DFT results

t-HfO₂ (112) slab in vacuum (P42/nmc, 8 cation layers), hkl in the 3.6 × 3.6 × 5.2 Å cell setting, 1 NH₃/36 Å² adsorbed on each face | LDA on r²SCAN+rVV10 geometries (remark: not checked against measurements) | energy of the uncleaved crystal above the bulk monoclinic phase (space group P21/c): 114.6 meV per cation
a free-standing (110) film of 6 cation layers cut from tetragonal (P42/nmc) Hf0.5Zr0.5O2, indexed on a 3.6 × 3.6 × 5.2 Å cell, Hf and Zr in alternate planes, with 1 H2O taken up on each face per 26 Å² cell | HSE06 on r²SCAN+rVV10 geometries (remark: not checked against measurements) | energy of the uncleaved crystal above the bulk monoclinic phase (space group P21/c): 124.8 meV per cation
freestanding (011)-oriented ZrO₂ thin film 8 cation layers thick, cut from the ferroelectric orthorhombic Pca2_1 phase, polar axis c, with 1 × (O²⁻ added on the positive face and O²⁻ taken off on the negative face) per 38 Å² cell | r²SCAN on r²SCAN+rVV10 geometries (remark: not checked against measurements) | energy of the uncleaved crystal above the bulk monoclinic phase (space group P21/c): 50.0 meV per cation